Computed values

At the r2SCAN meta-GGA level, Ag4Sb3S8 (space group R-3m) shows an electron occupation of the 4d subshell per silver atom of 9.8, a DOS-weighted average of E − E_F over occupied Ag 4d states of -3.84 eV, an electron occupation of the 5s subshell per antimony atom of 1.8, a DOS-weighted average of E − E_F over occupied Sb 5s states of -8.91 eV, an electron occupation of the 5p subshell per antimony atom of 2.3 and an electron occupation of the 3p subshell per sulfur atom of 4.7.
At the r2SCAN+rVV10 level, Ba6AuN2 (space group C2/m) shows an electron occupation of the 5p subshell per barium atom of 6.0, a DOS-weighted average of E − E_F over occupied Ba 5p states of -13.94 eV, an electron occupation of the 5d subshell per gold atom of 9.9, a DOS-weighted average of E − E_F over occupied Au 5d states of -4.60 eV, an electron occupation of the 2p subshell per nitrogen atom of 4.7 and a DOS-weighted average of E − E_F over occupied N 2p states of -1.86 eV.